compound, symmetry, case, functional, remark, result
D022 Ni₃V, I4/mmm, -, DFT-PBEsol, not checked against measurements, λ 0.191; λ_tr (∥ a) 0.206; transport EPC constant λ_tr (c axis) 0.190; ω_log 25.2 meV
one Ir atom on a free-standing 1H-WSe₂ sheet missing one complete WSe_6 trigonal prism, -, "as adsorbed, periodic sheet model with 74 atoms", HSE06+rVV10 on r²SCAN+rVV10 geometries, -, ε_HOMO relative to E_vac on the atom's side -5.54 eV; E_LUMO − E_vac (atom side) -4.85 eV
"InGaZnO₄ (amorphous, low density, 5.53 g/cm³)", -, "O atom (bonded to 2 In, 1 Ga and 1 Zn; 3.24 Å from the defect) at interstitial H (charge -1; as a hydroxyl; nearest metals Zn at 2.5 Å, Zn at 2.5 Å, In at 2.6 Å, Ga at 2.7 Å and Ga at 2.9 Å)", LAK on r²SCAN geometries, "such values missed their lab check; a learned potential made the glass; metals trap two of the electrons, and in HSE06 such forms are almost never as stable as charge +1", C_Q(¹⁷O) 2.54 MHz
"t-HfO₂ (101) slab in vacuum (P42/nmc, 6 cation layers)", -, "indexed on a 3.6 × 3.6 × 5.2 Å cell, bare, doped with 1 Y for Hf and 1 interstitial H per 45 Å² cell, dopants in the outermost cation layer", one-shot HSE06 on r²SCAN+rVV10 orbitals and geometries, not checked against measurements; the doped film is only metastable, solution energy (taking up bixbyite Y2O3 and H2O and giving off monoclinic HfO2) -1.852 eV per Y
Cl substituting for one Mo atom at a depth of 2.4 Å in Si-terminated Mo₃Si(110), -, -, RPBE on rescaled rev-vdW-DF2 geometries, "the same calculation in rev-vdW-DF2 missed its lab check on pure metals; metastable, as a structure with a displaced host atom lies over 1 eV lower", "incorporation energy of Cl in place of Mo (Cl supplied by gaseous HCl minus ½ H₂, displaced atom going to crystalline Mo) 5.05 eV; impurity segregation energy, E(this site) − E(same site type 4.1 Å deep) 0.22 eV"
Ag at the Σ7 (21-30)[0001] symmetric tilt grain boundary in hcp Ru, -, one solute atom per 0.61 nm², RPBE, only its sign in r2SCAN was checked against measurements; the host has moments that may be an artifact, "Rice-Wang change in work of separation per solute atom, solute at its most stable site on either fracture surface (negative if embrittling) -1.11 eV"
P6₃mc phase of GaN with 1.39% of its nitrogen atoms replaced by selenium (6.1×10²⁰ cm⁻³), -, "neutral dopants arranged periodically, fixed undoped r2SCAN cell, without spin-orbit interaction", LAK on r²SCAN geometries, not checked against measurements, penetration of the Fermi level into the rigid conduction band of the undoped host filled with as many electrons 0.929 eV; density of states at the Fermi energy for a rigid-band model of the pristine host with equal electron density 1.3e+21 per eV per cm³
otherwise Cl-covered Ge(001)-2×1, -, "reaction Ge2H6(g) → GeH3* + GeH3* (dissociative adsorption) at the two atoms of one dimer (bare Ge and bare Ge), 2.56 nm² cell", transition-state theory on r²SCAN+rVV10, this method missed its lab check on barriers; a lower path may exist, "log10(rate/s⁻¹) per free site from the gas at 1 Torr, 300 °C -0.2; log10(rate/s⁻¹) per free site from the gas at 1 Torr, 400 °C 0.1; log10(rate/s⁻¹) per free site from the gas at 1 Torr, 500 °C 0.3; log10 of the rate constant in s⁻¹ from the adsorbed state at 300 °C 3.9; log10 of the rate constant in s⁻¹ from the adsorbed state at 400 °C 5.2; log10 of the rate constant in s⁻¹ from the adsorbed state at 500 °C 6.1"
clean tungsten (110) surface, -, "reaction PhSH → SPh* + H* (by S-H scission; PhSH = benzenethiol), A = 1.13 nm² per cell", optB88-vdW//r²SCAN+rVV10, not checked against measurements, "final-state energy with products adsorbed, relative to reactants at infinite separation -4.77 eV"
the gas-phase dissociative electron attachment e⁻ + Hf(MeCp)Me(OMe) → HfMe(OMe)⁻ + MeCp, -, -, B2GP-PLYP-D3(BJ)//ωB97X-D3(BJ), not checked against measurements, thermochemical onset at 0 K 4.26 eV
dissociation step *CH₃CCCCH₃ → *CH₃CC + *CH₃C on the (110) facet of NiAl terminated by both Al and Ni, -, -, RPBE//rev-vdW-DF2, not checked against measurements, ΔE of reaction with adsorbates at infinite separation 0.33 eV
H₂PO₄⁻-mediated Hf–O bond scission in the HfO₂ model cluster Hf(OH)₃-OHf(OH)₃ in water, -, "3 added explicit waters, c(etchant) = 1 mol/L, via initial addition of the new group to the metal", PBE0-D3(BJ)/SMD//B3LYP-D4, "this method missed its lab check; includes the metal's uptake of water; the metal may hold too few waters; forms with a further bridge, which can be much lower, were left out", "relative Gibbs energy of the pre-reactive complex (25 °C, separated reactants as zero) -48.8 kJ mol⁻¹; free energy of intermediate 1 (bond not yet cleaved, new ligand other than water bound to the metal) at 25 °C with respect to the separated reactants -63.2 kJ mol⁻¹; ΔG of the second intermediate vs. separated reactants (bond intact, new ligand other than H2O on the metal, 25 °C) -112.6 kJ mol⁻¹; Gibbs free energy of TS3 (2 H transfers) relative to the separated reactants at 25 °C -62.8 kJ mol⁻¹; free-energy change from the separated reactants to the third intermediate at 25 °C (scissile bond intact, incoming non-water group coordinated to the metal) -97.0 kJ mol⁻¹; G(TS4) − G(separated reactants) for Hf-O cleavage at 25 °C -46.9 kJ mol⁻¹"
"amorphous mixed oxide of indium, gallium and zinc in the atomic proportions 4:2:3", -, "O atom (bonded to 3 In and 1 Zn; 3.38 Å from the defect) at an O vacancy holding two H (charge +2; as one H on metal and a hydroxyl; the missing O was bonded to 1 In, 1 Ga and 2 Zn; nearest metals Ga at 1.8 Å, Zn at 2.1 Å, In at 2.5 Å, Zn at 2.9 Å and Zn at 3.5 Å)", DFT (r2SCAN), such values missed their lab check; a learned potential made the glass, C_Q(¹⁷O) 2.47 MHz; EFG asymmetry parameter η 0.66
elementary step CH₂CH* → CH₂* + CH* on Si-terminated RhSi(011) in the MnP structure (b < a < c setting), -, -, harmonic transition-state theory on rev-vdW-DF2, this method missed its lab check on barriers, log₁₀ of the forward rate constant k_f (s⁻¹) at 200 °C -4.4; log₁₀ of the forward rate constant k_f (s⁻¹) at 300 °C -1.6; log₁₀ of the forward rate constant k_f (s⁻¹) at 400 °C 0.3; base-10 logarithm of the per-site reverse rate constant in s⁻¹ at 300 °C and unit coverages 6.8
amorphous SiO2 with 4.1 OH per nm², -, "reaction O-H* + MoCl5 → O-MoCl4* + HCl, 1.45 nm² cell", r²SCAN+rVV10, this method missed its lab check on barriers; a lower path may exist; one patch of a glass that a learned potential made; the slab has a lower form, activation barrier from the adsorbed state 0.66 eV; ΔE_TS (vs. separated reactants) -0.41 eV
gaseous Fe(CO)3(PH3), -, name: tricarbonyl(phosphine)iron, r²SCAN-D4//ωB97X-D3(BJ), not checked against measurements; the double hybrid and the other functionals disagree, anion vertical detachment energy 2.43 eV
aqueous [RuF(OH)3(H2O)2], -, "octahedral, triplet", B3LYP-D4/C-PCM with no outer waters, -, bond distance between Ru and F 1.954 angstrom; shortest distance from Ru to a coordinated hydroxide oxygen 1.916 angstrom; largest Ru–O(hydroxido) bond distance 1.925 angstrom; shortest Ru–OH2 bond length 2.143 angstrom; length of the longest ruthenium–water bond 2.169 angstrom
corundum (aluminum(III) oxide), -, "Mn_Al defect, lowest-energy configuration for each charge state", DD-r²SCAN, not checked against measurements, ε(+/0) − E_v 3.36 eV; pressure coefficient of the energy separation from the VBM up to the (+1/0) level 17 meV/GPa; linear pressure coefficient of E_CBM − ε(+1/0) 33 meV/GPa
the gas-phase dissociative electron attachment e⁻ + SiMe3(NHMe) → SiMe2(NHMe) + CH3⁻, -, -, PBE0-D3(BJ)//ωB97X-D3(BJ), not checked against measurements, thermochemical onset at 0 K 3.79 eV
isolated Y⁰–Rh⁰ atom pair, -, "lowest electronic state found, head-on collision, vs. center-of-mass energy", scalar-relativistic ωB97M-V, not checked against measurements, r_min at 1 eV 1.671 angstrom; r_min at 3 eV 1.622 angstrom; r_min at 10 eV 1.507 angstrom; r_min at 30 eV 1.343 angstrom; r_min at 100 eV 1.118 angstrom; r_min at 300 eV 0.905 angstrom
F-covered amorphous HfO₂ (6.7 F atoms/nm²), -, "reaction Hf* + 4 F* + 2 C2H6(g) → Hf vacancy + HfF2(C2H5)2(g) + 2 HF(g) at a top Hf atom (originally bonded to 5 F and 1 O), surface area of 1.19 nm² per cell", ωB97M-V//r²SCAN+rVV10, "r2SCAN+rVV10 missed its lab check on which materials etch; one patch of a glass that a learned potential made; the surface is metastable, as it has a lower form", overall reaction energy per atom removed 9.23 eV
gas-phase dissociation AsH2(SiMe3) → AsH(SiMe3) + H, -, -, r²SCAN-D4//ωB97X-D3(BJ), not checked against measurements, bond dissociation energy (BDE) at 0 K 3.05 eV
gaseous MoF4, -, name: molybdenum tetrafluoride, ωB97X-D3(BJ), -, Mo partial atomic charge (Hirshfeld) 1.01 e; Hirshfeld atomic charge of each F -0.25 e; Hirshfeld spin density on Mo 1.60; integrated spin density on each F atom (Hirshfeld partitioning) 0.10
the gas-phase ion-pair formation e⁻ + WCp2H → WCpH⁺ + Cp⁻ + e⁻, -, -, ωB97M-V//ωB97X-D3(BJ), not checked against measurements, thermochemical onset at 0 K 9.94 eV
"HCl adsorbed on 4H-SiC(0001), with one OH on each top Si atom", -, "coverage 1.02 per nm², intact", HSE06-D3//r²SCAN+rVV10, not checked against measurements; an idealized termination, binding energy to the surface (negative if bound) -0.33 eV
Al/Ir-terminated IrAl(110) with adsorbed C₂H₆, -, -, optB88-vdW//rev-vdW-DF2, the same calculation in rev-vdW-DF2 missed its lab check, ΔE_ads (negative for stable adsorption) -0.28 eV; reaction energy of formation from gaseous CH₄ and gaseous H₂ 0.44 eV
gas-phase reaction Ru(acac)3 + HF → RuF(acac)2 + Hacac, -, acac: acetylacetonato, transition-state theory on ωB97M-V//PBE0-D3(BJ), not checked against measurements; the saddle lies below the separated products; the barrier from the reactants' complex may be much higher, log10 of the pseudo-first-order rate coefficient (s⁻¹) at 200 °C under 100 Pa of the co-reactant -5.6; log10 of the pseudo-first-order rate coefficient (s⁻¹) at 300 °C under 100 Pa of the co-reactant -4.1; log10 of the pseudo-first-order rate coefficient (s⁻¹) at 400 °C under 100 Pa of the co-reactant -3.1
F at the [1̄11] Σ13 (431) symmetric tilt grain boundary in bcc Mo, -, area per solute atom of 1.01 nm², DFT (r2SCAN), not checked against measurements, "surface segregation energy from a substitutional site in bulk Mo, solute at its most stable site on either fracture surface (negative if bound) -5.97 eV"
the gas-phase reaction PH2(SMe) → PH2 + SMe, -, -, ωB97M-V//PBE0-D3(BJ), not checked against measurements, "BDE at 298 K 271.0 kJ mol⁻¹; reaction Gibbs energy, Δ_rG, at T = 298 K and p = 1 bar 224 kJ mol⁻¹; reaction Gibbs energy, Δ_rG, at T = 500 K and p = 1 bar 192 kJ mol⁻¹; reaction Gibbs energy, Δ_rG, at T = 700 K and p = 1 bar 161 kJ mol⁻¹"
gas-phase reaction Mo(NEtMe)6 → Mo(NEtMe)5 + NEtMe, -, -, a collision-limit estimate on ωB97M-V//PBE0-D3(BJ), not checked against measurements; the functionals disagree widely, "log10 k_∞ (s⁻¹), upper bound, 200 °C 10.9; log10 k_∞ (s⁻¹), upper bound, 300 °C 12.9"
polar orthorhombic (Pca21) Hf0.5Zr0.5O2 with Y on 6.25% of the cation sites and Ta on 6.25% of the cation sites, -, "stress-free, one quasi-random Hf14Zr14Y2Ta2O64 cell, uniform polarization reversal through the tetragonal structure", DFT-PBEsol, the same calculation in r2SCAN+rVV10 missed its lab check; real films switch at far lower fields, "forward intrinsic coercive field (maximum-slope estimate from the switching path) 13.6 MV/cm; theoretical intrinsic coercivity from the steepest slope of the polarization-reversal path, backward 12.4 MV/cm"
zinc monoxide, -, "N_O defect, q = -1, defect density 1×10²⁰ cm⁻³, without phonon-carrier scattering", r²SCAN + T-matrix and Boltzmann transport, this method missed its lab check on dopants that give free carriers; the defect's scattering is probably a little low, 300 K lattice thermal conductivity k_⊥c 44.0 W/mK; lattice thermal conductivity along the c axis at 300 K 48.0 W/mK